According to r2SCAN with HSE06 band edges, N incorporated on the O sublattice (NO) in Dy₂OS₂ (Pnma) (under the most favorable growth conditions for the defect) has an E_form at the VBM (q = 0) of 1.77 eV and an E_form at the VBM (q = -1) of 2.61 eV. At the r2SCAN with HSE06 band edges level, Ni incorporated on the Cu sublattice (NiCu) in Cu₂InAlSe₄ (I4̄) (2a site, fractional coordinates 0, 0, 0, growth limit where the defect forms most readily) shows an E_form at the VBM (q = +1) of -0.27 eV, an E_form at the VBM (q = 0) of 0.52 eV and an E_form at the VBM (q = -1) of 2.29 eV. At the r2SCAN with HSE06 band edges level, H in an interstitial position (Hᵢ) in Nb₂NiRuSn₂ (I4̄2d) (under the most favorable growth conditions for the defect) shows an E_form at the VBM (q = +1) of 0.48 eV and an E_form at the VBM (q = 0) of 1.04 eV. According to r2SCAN with HSE06 band edges, C incorporated on the O sublattice (CO) in Au₂O₃ (Fdd2) (16b site (0.02, 0.33, 0.13), in equilibrium with the compound's decomposition products) (remark: further charges may be stable) has an E_form at the VBM (q = 0) of 6.80 eV and an E_form at the VBM (q = -1) of 8.88 eV. According to r2SCAN with HSE06 band edges, an Ag-site vacancy (VAg) in delafossite AgRhO₂ (R3̄m) (under the most favorable growth conditions for the defect) (remark: further charges may be stable) has an E_form at the VBM (q = -1) of 1.86 eV. According to r2SCAN+rVV10 with HSE06 band edges, a Sr-on-Ca antisite defect (SrCa) in ordered Sr₀.₅Ca₀.₅Se (P4/nmm) (under the most favorable growth conditions for the defect) has an E_form at the VBM (q = 0) of -0.03 eV. At the r2SCAN with HSE06 band edges level, H in an interstitial position (Hᵢ) in CaAs₂O₆ (P3̄1m) (under the most favorable growth conditions for the defect) (remark: further charges may be stable) shows an E_form at the VBM (q = +1) of -2.43 eV, an E_form at the VBM (q = 0) of 2.42 eV and an E_form at the VBM (q = -1) of 7.06 eV. At the r2SCAN with HSE06 band edges level, a B-site vacancy (VB) in α-NdB₃O₆ (4e (0, 0.78, 0.25), under optimal growth conditions for forming this defect) shows an E_form at the VBM (q = +3) of 3.03 eV, an E_form at the VBM (q = +2) of 3.09 eV, an E_form at the VBM (q = +1) of 3.59 eV, an E_form at the VBM (q = 0) of 5.44 eV, an E_form at the VBM (q = -1) of 7.10 eV and an E_form at the VBM (q = -2) of 8.64 eV.